Task: estimate the DFT (r2SCAN) result for a neutral missing Sr atom (VSr) (next to 2 Ga and 5 Pt) in Sr4Pt3Ga (space group Pmm2, #25) (32-atom supercell, elemental reference states).
Answer: E_f 2.0 eV

Task: estimate the DFT-PBEsol result for a neutral Si interstitial in X2-Sc2SiO5 (space group C2/c) (32-atom cell, from the pure elements).
Answer: E_f 4.4 eV

Task: estimate the DFT (r2SCAN) result for a neutral missing Si atom (VSi) (site 3 of 7) in Sn3Ge2Si7 (space group Cm, #8) (36-atom supercell, elemental reference states).
Answer: E_f 0.3 eV

Q: What does r2SCAN+SOC give for neutral antisite Sn on the Pt sublattice (SnPt) (site 2 of 5) in TiPt12Sn3 (space group P4/mmm, #123) (32-atom supercell, elemental reference states) (remark: doubtful: it includes the strain energy of another functional's geometry)?
A: The E_f is 2.7 eV.

Q: What does DFT (r2SCAN) give for a neutral missing O atom (VO) (site 2 of 7) in BaCuP2O7 (space group P-1, #2) (44-atom supercell, elemental reference states)?
A: The E_f is 4.6 eV.

Task: estimate the DFT-PBEsol result for a neutral missing C atom (Va(C)) (site 1 of 2) in Zr4VC2N3 (space group Imm2, #44) (30-atom supercell, elemental reference states).
Answer: E_f 0.6 eV

Task: estimate the r2SCAN+SOC result for a neutral missing In atom (VIn) (site 1 of 3) in Sc3In5 (space group Cmmm, #65) (supercell of 32 atoms, under scandium-rich conditions).
Answer: E_f 0.2 eV

Task: estimate the DFT-PBEsol result for a neutral H interstitial (H(i)) in Ca6RuO8 (space group I4/mmm, #139) (30-atom supercell, elemental reference states).
Answer: E_f 0.4 eV

Q: What does SevenNet-0 (machine-learned potential) give for a neutral missing Y atom (VY) in Th2Zn17-type Y2Co17 (supercell of 38 atoms, under cobalt-rich conditions)?
A: The E_f is 3.0 eV.

Task: estimate the TPSS result for neutral antisite Mg on the Bi sublattice (MgBi) in Mg6Bi2N (space group Fm-3m, #225) (36-atom supercell, elemental reference states) (remark: doubtful: it includes the strain energy of another functional's geometry).
Answer: E_f 0.8 eV

Q: What does r2SCAN+SOC give for neutral antisite Hf on the Rh sublattice (HfRh) in Hf3Rh2CuGaAl2 (space group Cm, #8) (27-atom supercell, elemental reference states) (remark: doubtful: it includes the strain energy of another functional's geometry)?
A: The E_f is 4.1 eV.

Task: estimate the PET-OMAD-S (machine-learned potential) result for a neutral H interstitial (H(i)) in YPd3Se4 (space group Pm-3n, #223) (32-atom supercell, elemental reference states).
Answer: E_f 1.3 eV

Q: What does hybrid DFT (HSE06) give for a neutral missing Bi atom (VBi) (next to 3 P and 3 S) in Bi3PS3 (space group P2_1/m, #11) (28-atom supercell, elemental reference states) (remark: doubtful: it includes the strain energy of another functional's geometry)?
A: The E_f is 3.5 eV.

Task: estimate the DFT-PBEsol result for neutral antisite C on the Ge sublattice (CGe) (site 1 of 2) in SnSi4C3Ge2 (space group P3m1, #156) (30-atom supercell, elemental reference states).
Answer: E_f -0.9 eV

Q: What does DFT (r2SCAN) give for neutral antisite Zn on the La sublattice (ZnLa) (next to 4 Si and 3 Zn) in La2ZnSi (space group P2_1/m, #11) (32-atom supercell, elemental reference states)?
A: The E_f is 2.1 eV.

Task: estimate the DFT (r2SCAN) result for a neutral missing Mo atom (VMo) (next to 4 Al, 2 Cu and 8 Mo) in Mo5CuAl2 (space group P-4m2, #115) (32-atom supercell, elemental reference states).
Answer: E_f 2.2 eV

Task: estimate the MACE-MPA-0 (machine-learned potential) result for a neutral O interstitial (O(i)) in In2GaBAs4 (space group Pmm2, #25) (32-atom supercell, elemental reference states).
Answer: E_f -2.1 eV

Q: What does r2SCAN+D3(BJ)-ATM give for a neutral Sc-on-Cu antisite (site 2 of 2) in ScCu4In3O8 (space group P2/m) (32-atom cell, from the pure elements) (remark: doubtful: it includes the strain energy of another functional's geometry)?
A: The E_f is -1.5 eV.

Task: estimate the hybrid DFT (HSE06) result for neutral antisite Sb on the Al sublattice (SbAl) (site 5 of 5) in InAl5Sb6 (space group Pm, #6) (24-atom supercell, elemental reference states) (remark: doubtful: it includes the strain energy of another functional's geometry).
Answer: E_f 2.1 eV

Task: estimate the DFT (r2SCAN) result for a neutral Ni vacancy (site 1 of 2) in NbNi2 (space group P63/mmc) (36-atom cell, Ni-rich).
Answer: E_f 1.8 eV

Task: estimate the MACE-MPA-0 (machine-learned potential) result for a neutral Co vacancy in HfTiIr2Co2Zn2 (space group P-4m2) (32-atom cell, from the pure elements).
Answer: E_f 0.7 eV

Q: What does DFT (r2SCAN) give for neutral antisite Sb on the In sublattice (SbIn) (site 6 of 6) in In6GaP6Sb (space group Cm, #8) (42-atom supercell, elemental reference states)?
A: The E_f is 2.5 eV.

Task: estimate the r2SCAN+D3(BJ) result for neutral antisite Ge on the Rh sublattice (GeRh) in YRhGe (space group Pnma, #62) (24-atom supercell, elemental reference states).
Answer: E_f 1.6 eV

Q: What does hybrid DFT (HSE06) give for a neutral missing Nb atom (VNb) in Nb2CrMn (space group P4/mmm, #123) (32-atom supercell, elemental reference states) (remark: doubtful: it includes the strain energy of another functional's geometry)?
A: The E_f is 6.1 eV.